First-principles data

## Hf4CO3 (space group Pmmm, orthorhombic)
MACE-MPA-0 (machine-learned potential) results
lowest optical phonon at the zone centre (negative if imaginary): -103.5 cm⁻¹

## NbSn2S6 (space group P-3m1, trigonal), at 2 GPa
rVV10 results
lowest optical phonon at the zone centre (negative if imaginary): 31.76 cm⁻¹

## FePdNi2 (space group R3m, rhombohedral)
MACE-MPA-0 (machine-learned potential) results
lowest optical phonon at the zone centre (negative if imaginary): 85.63 cm⁻¹

## rutile GeO2 (space group P42/mnm)
r2SCAN meta-GGA results
lowest optical phonon at the zone centre (negative if imaginary): 166.1 cm⁻¹

## Cs2YAsSe (space group P-6m2, hexagonal), +0.8% uniaxial strain along [11-20]
GGA-PBEsol results
lowest optical phonon at the zone centre (negative if imaginary): -51.24 cm⁻¹

## CuLi2Sb (space group Fm-3m)
GGA-PBEsol results
lowest optical phonon at the zone centre (negative if imaginary): 81.72 cm⁻¹

## Ti2InC MAX phase, at 12 GPa
GGA-PBEsol results
lowest optical phonon at the zone centre (negative if imaginary): 77.37 cm⁻¹

## Ba3ZnP2O (space group P4/mmm, tetragonal)
SevenNet-l3i5 (machine-learned potential) results
lowest optical phonon at the zone centre (negative if imaginary): -117.9 cm⁻¹

## Ag3CuSn4 (space group P-3m1, trigonal)
r2SCAN meta-GGA results
lowest optical phonon at the zone centre (negative if imaginary): 48.25 cm⁻¹

## SnSi2C3 (space group P3m1)
GGA-PBE results
lowest optical phonon at the zone centre (negative if imaginary): 131.2 cm⁻¹

## ordered GaTe0.5Se0.5 (space group P-3m1, trigonal)
MACE-MPA-0+D3(BJ) (machine-learned potential) results
lowest optical phonon at the zone centre (negative if imaginary): 22.77 cm⁻¹

## B8 aluminum monophosphide
PET-OMat-S (machine-learned potential) results
lowest optical phonon at the zone centre (negative if imaginary): 164.8 cm⁻¹

## PdAgAl4 (space group P4/mmm)
PET-OMat-S (machine-learned potential) results
lowest optical phonon at the zone centre (negative if imaginary): 49.66 cm⁻¹

## NaScO2 (space group I41/amd)
GGA-PBE results
lowest optical phonon at the zone centre (negative if imaginary): 111.0 cm⁻¹

## Fe2PtNi (space group R3m, rhombohedral)
MACE-MPA-0 (machine-learned potential) results
lowest optical phonon at the zone centre (negative if imaginary): 66.61 cm⁻¹

## Ga2AlSb3 (space group Imm2, orthorhombic), +2% uniaxial strain along [100]
MACE-MPA-0 (machine-learned potential) results
lowest optical phonon at the zone centre (negative if imaginary): 61.19 cm⁻¹

## B2CoNi (space group P4/mmm, tetragonal)
MACE-MPA-0 (machine-learned potential) results
lowest optical phonon at the zone centre (negative if imaginary): 138.6 cm⁻¹

## hexagonal molybdenum monophosphide, -2.4% biaxial strain in the (0001) plane, other dimensions held
PET-MAD-S 1.6 (machine-learned potential) results
lowest optical phonon at the zone centre (negative if imaginary): 370.2 cm⁻¹

## LaYO3 (space group P3m1), at 7.5 GPa
GGA-PBEsol results
lowest optical phonon at the zone centre (negative if imaginary): 130.7 cm⁻¹
mean electronic relative permittivity: 4.784

## germanium(II) selenide, nanosheet, +3% biaxial strain in its plane
GGA-PBEsol results
lowest optical phonon at the zone centre (negative if imaginary): 70.03 cm⁻¹

## Li2PdO2 (space group Immm), +3% biaxial strain in the (100) plane
RPBE results
lowest optical phonon at the zone centre (negative if imaginary): 205.4 cm⁻¹

## LiGaAsCl (space group I212121, orthorhombic), at 6 GPa
GGA-PBE results
lowest optical phonon at the zone centre (negative if imaginary): 77.87 cm⁻¹

## PtP2 (space group C2/c)
GGA-PBEsol results
lowest optical phonon at the zone centre (negative if imaginary): 102.9 cm⁻¹

## sodium hydrogen fluoride (space group R-3m, rhombohedral)
PBE+D4 results
lowest optical phonon at the zone centre (negative if imaginary): 153.0 cm⁻¹
mean electronic relative permittivity: 1.711
long-wavelength refractive index (mean over directions): 1.308
birefringence (extraordinary less ordinary index): 0.077
observed: refractive index = 1.26 (at 589 nm, middle principal value)

## Cs2HgGeCl6 (space group Amm2, orthorhombic)
GGA-PBEsol results
lowest optical phonon at the zone centre (negative if imaginary): 33.70 cm⁻¹

## CaPbZr2O6 (space group Pmm2)
MACE-MPA-0 (machine-learned potential) results
lowest optical phonon at the zone centre (negative if imaginary): 36.26 cm⁻¹

## ordered SnS0.5Se0.5 (space group R-3m, rhombohedral), on the lattice of Pb2SSe
MACE-MPA-0 (machine-learned potential) results
lowest optical phonon at the zone centre (negative if imaginary): -82.43 cm⁻¹

## Pt2Al3 (space group P-3m1, trigonal)
GGA-PBEsol results
lowest optical phonon at the zone centre (negative if imaginary): 110.5 cm⁻¹

## Pb2ZnSe3 (space group I4/mmm, tetragonal)
MACE-MPA-0 (machine-learned potential) results
lowest optical phonon at the zone centre (negative if imaginary): -111.5 cm⁻¹

## SrPbZrTiO6 (space group Pmm2, orthorhombic)
GGA-PBEsol results
lowest optical phonon at the zone centre (negative if imaginary): 26.97 cm⁻¹

## ZnGeN2 (space group P3m1), +2.25% biaxial strain in the (0001) plane
PET-OMat-S+D3(BJ) (machine-learned potential) results
lowest optical phonon at the zone centre (negative if imaginary): 123.2 cm⁻¹

## Al2PSb (space group P3m1), at 3 GPa
GGA-PBE results
lowest optical phonon at the zone centre (negative if imaginary): 64.94 cm⁻¹